Nb5CrRuPd (Pmm2) was studied in PET-OMat-S (machine-learned potential), where its average volume per atom equals 16.6 Å^3/atom. Within DFT-r2SCAN, CdHgZn₈Se₆Te₄ (No. 5) is found to have an average volume per atom of 26.2 Å^3/atom. HfZrMoS₆ (No. 149) was studied in DFT (LDA), where its average volume per atom equals 18.7 Å^3/atom. RbCdIrCl₆ (No. 149) was studied in DFT-HSE06, where its average volume per atom equals 30.3 Å^3/atom. Within DFT-PBEsol, MoCo₂Pt (No. 119) is found to have an average volume per atom of 12.6 Å^3/atom. CsSrSb (P4/nmm) was studied in optB88-vdW, where its average volume per atom equals 48.5 Å^3/atom. Within PET-OMat-S (machine-learned potential), Hf₂N₂Se (No. 194) is found to have an average volume per atom of 15.1 Å^3/atom. Hg8N4ICl3 (P-3m1) was studied in PET-OMat-S (machine-learned potential), where its average volume per atom equals 28.5 Å^3/atom. Y₆PdCu₅ (No. 65) was studied in PET-OMAD-S (machine-learned potential), where its average volume per atom equals 20.2 Å^3/atom. Within DFT-PBEsol, SnGe₃Si₉C (No. 8) is found to have an average volume per atom of 19.5 Å^3/atom. PbGe₃Se₃Te (No. 8) was studied in DFT-r2SCAN, where its average volume per atom equals 26.2 Å^3/atom. Cu₂HfS₃ (No. 11) was studied in r2SCAN+D3(BJ)-ATM, where its average volume per atom equals 18.7 Å^3/atom.